Calculated properties

## tetragonal MgRh4Zn8 [I4/mmm]
r2SCAN results
unscreened Drude ħω_p: 6.28 eV
smallest principal Drude plasma energy ħω_p: 4.88 eV
position of the lowest plasmon resonance: 13.23 eV
plasmonic figure of merit −ε′/ε″ at 633 nm: 0.51
percentage of solar radiation absorbed by an opaque slab: 37 %
visible light transmission (VLT) through a 10 nm film: 44 %

## tetragonal Hf9In2Ga [P4/mmm]
r2SCAN results
Hf 5d contribution to N(E_F) in states per eV per Hf atom: 0.78
In 5s contribution to N(E_F) in states per eV per In atom: 0.018
In 5p contribution to N(E_F) in states per eV per In atom: 0.23
Ga 4s contribution to N(E_F) in states per eV per Ga atom: 0.020
Ga 4p contribution to N(E_F) in states per eV per Ga atom: 0.23

## rhombohedral V8W3Al [R3m]
r2SCAN results
G: 73.8 GPa
modulus of elasticity in tension: 199 GPa
Poisson's ratio ν: 0.35
ρ_calc: 9.75 g/cc
bulk modulus of elasticity: 217 GPa
universal anisotropic index: 0.12

## tetragonal IrPd2Pt [P4mm]
r2SCAN results
Ir magnetic moment: 0.38 μB
Pt magnetic moment: 0.16 μB